Simulation summary

## ZnInGaO4 (R3m), hafnium-for-indium substitution, Δμ at the growth limit of lowest defect ΔHf
r²SCAN with HSE06 band edges results
remark: further charges may be stable
defect formation energy at mid-gap: -0.80 eV

## YNbO4 (C2/m), oxygen vacancy, Wyckoff 4i, x = 0.13, y = 0, z = 0.97, growth conditions giving the defect its lowest formation energy
r²SCAN with HSE06 band edges results
remark: further charges may be stable; By its imaginary polar vibration the perfect crystal would distort at 0 K, and these numbers are for the undistorted form
defect formation energy at mid-gap: -0.29 eV

## Bi25GaO39 (P1), Bi on Ga's site, in the growth that favours it most
r²SCAN with HSE06 band edges results
remark: further charges may be stable
defect formation energy at mid-gap: 1.16 eV

## SrGa2O4 (P21/c), magnesium-for-gallium substitution, Wyckoff position 4e (0.3, 0.59, 0.89), at the chemical potential limit most favorable to the defect
r²SCAN with HSE06 band edges results
remark: further charges may be stable
defect formation energy at mid-gap: 1.19 eV

## Ba2LaTaO6 (C2/m), Cr on Ta's site, in the growth that favours it most
r²SCAN with HSE06 band edges results
defect formation energy at mid-gap: 1.11 eV

## BaSr2O3 (Immm), barium self-interstitial, Δμ at the growth limit of lowest defect ΔHf
r²SCAN with HSE06 band edges results
defect formation energy at mid-gap: 3.13 eV

## α-quartz GeO2 (P3121), aluminum-for-germanium substitution, Δμ at the growth limit of lowest defect ΔHf
r²SCAN with HSE06 band edges results
defect formation energy at mid-gap: 1.69 eV

## scheelite-type ScVO4 (I41/a), silicon-for-vanadium substitution, Δμ at the growth limit of lowest defect ΔHf
r²SCAN with HSE06 band edges results
defect formation energy at mid-gap: 1.05 eV

## BaTe2F10 (C2/c), La on Ba's site, in the growth that favours it most
r²SCAN+rVV10 with HSE06 band edges results
defect formation energy at mid-gap: 0.98 eV

## ordered Mg0.125Zn0.875O (Cm), hydrogen interstitial, Δμ at the growth limit of lowest defect ΔHf
r²SCAN with HSE06 band edges results
defect formation energy at mid-gap: 0.48 eV

## ordered Mg0.75Hg0.25O (Cmmm), lanthanum-for-mercury substitution, chemical potentials set by the host's decomposition products
r²SCAN with HSE06 band edges results
remark: further charges may be stable
defect formation energy at mid-gap: 1.33 eV

## Ag2CuAsO4 (P1), molybdenum-for-arsenic substitution, Δμ at the growth limit of lowest defect ΔHf
r²SCAN with HSE06 band edges results
remark: further charges may be stable
defect formation energy at mid-gap: 0.45 eV

## Bi2MgO5 (Pbca), fluorine-for-oxygen substitution, 8c position, (x, y, z) = (0.32, 0.17, 0.27), μi fixed by equilibrium with the crystal's decomposition products
r²SCAN with HSE06 band edges results
remark: further charges may be stable
defect formation energy at mid-gap: 0.27 eV

## LiGaSi2O6 clinopyroxene (C2/c), aluminum-for-silicon substitution, Δμ at the growth limit of lowest defect ΔHf
r²SCAN with HSE06 band edges results
remark: The perfect crystal gains by a distortion that a defect or a carrier set off in another calculation, so it is probably unstable at 0 K, and these numbers are for the undistorted form
defect formation energy at mid-gap: 0.68 eV

## Ca4TiN4 (P-1), oxygen-for-nitrogen substitution, Wyckoff 2i, x = 0.12, y = 0.17, z = 0.57, growth conditions giving the defect its lowest formation energy
r²SCAN with HSE06 band edges results
defect formation energy at mid-gap: -0.17 eV

## ordered Ga0.5Al0.5P (I-42d), aluminum self-interstitial, Δμ at the growth limit of lowest defect ΔHf
r²SCAN with HSE06 band edges results
defect formation energy at mid-gap: 2.98 eV

## YSi3N5 (P212121), oxygen-for-nitrogen substitution, Wyckoff site 4a, (x, y, z) = (0.18, 0.7, 0.7), atomic chemical potentials minimizing the defect formation energy
r²SCAN with HSE06 band edges results
defect formation energy at mid-gap: 0.69 eV

## Ba2Y(CO3)2F3 (Pbcn), lanthanum-for-barium substitution, Δμ at the growth limit of lowest defect ΔHf
r²SCAN with HSE06 band edges results
defect formation energy at mid-gap: 0.78 eV

## ZnV2O6 (Pbcn), Al on Zn's site, in the growth that favours it most
r²SCAN with HSE06 band edges results
remark: further charges may be stable
defect formation energy at mid-gap: -0.26 eV

## InGa3O6 (Cm), Mg on Ga's site, site 2a at 0.49 0 0.52, in the growth that favours it most
r²SCAN with HSE06 band edges results
remark: The perfect crystal gains by a distortion that a defect or a carrier set off in another calculation, so it is probably unstable at 0 K, and these numbers are for the undistorted form
defect formation energy at mid-gap: 1.46 eV

## rhombohedral Ca3SiO5 (R3m), As on Si's site, site 3a at 0 0 0.44, in the growth that favours it most
r²SCAN with HSE06 band edges results
remark: further charges may be stable; The perfect crystal gains by a distortion that a defect or a carrier set off in another calculation, so it is probably unstable at 0 K, and these numbers are for the undistorted form
defect formation energy at mid-gap: 0.39 eV

## AlF3 (Cmcm), Ho on Al's site, site 8d at 0.25 0.25 0, in the growth that favours it most
r²SCAN with HSE06 band edges results
defect formation energy at mid-gap: 1.71 eV

## MgZrN2 (I41/amd), O on N's site, in the growth that favours it most
r²SCAN with HSE06 band edges results
remark: further charges may be stable
defect formation energy at mid-gap: -0.42 eV

## YAlF6 (Fm-3m), Ti on Al's site, in the growth that favours it most
r²SCAN with HSE06 band edges results
defect formation energy at mid-gap: -0.62 eV